r2SCAN+rVV10 run on slab model of the orthorhombic Pca21 HfO₂ (001) surface (free-standing, 6 cation layers), polar axis [001], (1×2) surface cell of 52 Å² with 1 × (OH⁻ adsorbed on the P+ surface, H⁺ on the P− surface) (remark: not checked against measurements; includes the effect of the field from its faces' net charge) finished: surface excess energy per unit area relative to the parent crystal and gaseous H₂O at 0 K, averaged over both sides = 1.906 J/m^2, ΔE vs. bulk m-phase (P21/c) and free H₂O at 0 K = 564.2 meV per cation
LDA on r2SCAN+rVV10 geometries run on slab model of the orthorhombic Pca21 ZrO₂ (011) surface (free-standing, 16 cation layers), bulk polarization along c, pristine surfaces, named by the polarization of the unrelaxed slab (remark: not checked against measurements; the film left that phase as it relaxed, and what it became depends on the search) finished: surface excess energy per unit area relative to the parent crystal, averaged over both sides = 1.635 J/m^2, excess energy over the monoclinic bulk crystal (space group P21/c) = 281.4 meV per cation, vacuum-level shift on going from the negatively to the positively polarised face = 0.00 eV